First-principles data

AlGeTe3 (P-31m)
functional: rev-vdW-DF2
harmonic mean of the directional hole effective masses: 0.309 m₀